crystal, symmetry, system, functional, valence band maximum below the vacuum level [eV]
MgSnO₂, P2₁/m, "(010) surface, 7.0 Å slab", r2SCAN, 4.74